Calculations on the reaction [C2H3O2]* + CoCp(CO)2 → [C2H3O2]Co(C5H5)(CO)* + CO (CoCp(CO)2 = dicarbonyl(cyclopentadienyl)cobalt) at a full inhibitor layer of acetic acid (bound by AcOH → C2H3O2* + ½ H2; 6.7 per nm²) on bare Cu(111) (1.48 nm² cell, gas at 10 Pa) with transition-state theory on rev-vdW-DF2//r²SCAN+rVV10 (remark: not checked against measurements; its electronic state is in doubt; with estimated vibrations) yield a Arrhenius activation energy of the reaction from the adsorbed state (250 °C) of 1.75 eV, a log10 of the rate constant of the reaction from the adsorbed state in s⁻¹ (250 °C) of -4.3, a log10 of the reverse rate constant in s⁻¹ (250 °C) of 11.1 and a log10 of the reaction probability per collision (250 °C) of -19.0.

With r²SCAN+rVV10, we obtain for H2O adsorbed on a full inhibitor layer of pyridine (bound by pyridine → C5H4N* + H*; 2.0 per nm²) on amorphous MoO<sub>3</sub> with an OH density of 4.1 nm⁻², as a model of native Mo oxide (1.46 nm² cell) (remark: a structure isn't fully relaxed; its electronic state is in doubt; one patch of a glass that a learned potential made) a shortest distance from the molecule's O to the surface's H of 1.56 Å, a shortest distance from the molecule's H to the surface's O of 1.77 Å and a net Bader charge of the adsorbed molecule of 0.03 e.

Calculations on the reaction RuO4 → RuO3* + O* on W(110), with half a layer of O in threefold hollows (2×1) (1.13 nm² cell) with r²SCAN+rVV10 (remark: this method missed its lab check on barriers; a higher saddle may lie on the way; a lower path may exist; other bonds change too) yield a transition-state energy (relative to the separated reactants) of -7.16 eV.

Calculations on the reaction Hf(NMe2)4 → HfC8H24N4(H)* (in which the surface's O-H bond parts, with what it took from the surface in brackets; Hf(NMe2)4 = tetrakis(dimethylamido)hafnium) at a full inhibitor layer of octylphosphonic acid (bound by OctPO3H2 + OH* → PC8H17O3* + H* + H2O; 5.0 per nm²), less one molecule per cell, on amorphous HfO<sub>2</sub> with 6.7 OH per 100 Å² of surface (1.19 nm² cell, gas at 10 Pa) with transition-state theory on rev-vdW-DF2//r²SCAN+rVV10 (remark: not checked against measurements; from a constrained structure, not a true saddle; one patch of a glass that a learned potential made; the final products' energy is unknown; the reference layer relaxed to a lower form; with estimated vibrations) yield a log10 of the net rate per site in s⁻¹, ignoring competing reactions (150 °C) of -45.8, a log10 of the net rate per site in s⁻¹, ignoring competing reactions (250 °C) of -38.1 and a log10 of the net rate per site in s⁻¹, ignoring competing reactions (350 °C) of -32.8.